Computed values

According to MACE-MPA-0 (machine-learned potential), H substituting for O (next to 2 Ca and 2 Hf) in CaHf2O5 (space group Cmcm) (1 in 20) has a substitution energy of 5.20 eV. At the PET-OMAD-S (machine-learned potential) level, a Sb dopant on a Se site ($\mathrm{Sb_{Se}}$) (next to 3 Ti) in Se4 Sn1 Ti1 (space group P$\bar{3}$m1) (1 of 16 replaced) (remark: doubtful: it includes the strain energy of another functional's geometry) shows a substitution energy of 1.63 eV. According to PET-OMAD-S (machine-learned potential), an As dopant on a Pb site ($\mathrm{As_{Pb}}$) in Ga4 Pb1 Si1 (space group R3m) (1 of 4 replaced) has a substitution energy of -0.37 eV. At the PET-OMat-S (machine-learned potential) level, a Cd dopant on an Al site ($\mathrm{Cd_{Al}}$) in Al1 In2 Sb3 (space group I$\bar{4}$m2) (1 of 5 replaced) shows a substitution energy of 0.29 eV. At the r2SCAN meta-GGA level, Sb substituting for Te (site 6 of 6) in Mo2SeTe3 (space group P3m1) (1 in 18) (remark: doubtful: it includes the strain energy of another functional's geometry) shows a substitution energy of 1.22 eV. According to PET-OMAD-S (machine-learned potential), a Ga dopant on a Si site ($\mathrm{Ga_{Si}}$) (site 6 of 9) in Ge1 Si9 (space group Cm) (1 of 27 replaced) has a substitution energy of 0.29 eV. At the SevenNet-l3i5 (machine-learned potential) level, a Cd dopant on an Al site ($\mathrm{Cd_{Al}}$) in B2 RuAl (space group Pm$\bar{3}$m) (1 of 16 replaced) shows a substitution energy of 3.14 eV. According to PBE+D3, a Ge dopant on an Al site ($\mathrm{Ge_{Al}}$) in Al1 Ga1 N2 (space group Pmc2$_1$) (1 of 8 replaced) (remark: doubtful: it includes the strain energy of another functional's geometry) has a substitution energy of 4.63 eV. According to GGA-PBE, a Ge dopant on an In site ($\mathrm{Ge_{In}}$) (site 2 of 2) in Al2 Ga1 In2 N5 (space group R3m) (1 of 6 replaced) (remark: doubtful: it includes the strain energy of another functional's geometry) has a substitution energy of -0.03 eV. At the GGA-PBE level, S substituting for N (site 2 of 2) in beta-Si3N4 (space group P63/m) (1 in 16) (remark: doubtful: it includes the strain energy of another functional's geometry) shows a substitution energy of 4.87 eV. According to SevenNet-l3i5 (machine-learned potential), N substituting for O in CsO (space group Immm) (1 in 16) has a substitution energy of 2.48 eV. At the GGA-PBEsol level, an In dopant on a Ge site ($\mathrm{In_{Ge}}$) (site 1 of 3) in Ge3 Si1 (space group P$\bar{6}$m2) (1 of 24 replaced) shows a substitution energy of 0.79 eV. According to optB88-vdW, a Lu dopant on an Y site ($\mathrm{Lu_{Y}}$) in B6 Mg2 Y1 (space group P2/m) (1 of 4 replaced) (remark: doubtful: it includes the strain energy of another functional's geometry) has a substitution energy of -0.38 eV. According to GGA-PBEsol, S substituting for N in rock-salt TiN (space group Fm-3m) (1 in 16) (remark: doubtful) has a substitution energy of 3.00 eV. At the MACE-MPA-0 (machine-learned potential) level, Y substituting for Hf (6-fold site) in Hf2S2SeTe (space group P3m1) (1 in 8) (remark: doubtful: it includes the strain energy of another functional's geometry) shows a substitution energy of -0.26 eV. According to PET-OMat-S+D3(BJ) (machine-learned potential), a Sn dopant on an In site ($\mathrm{Sn_{In}}$) in Ga1 In1 O3 (space group R32) (1 of 8 replaced) has a substitution energy of 0.22 eV.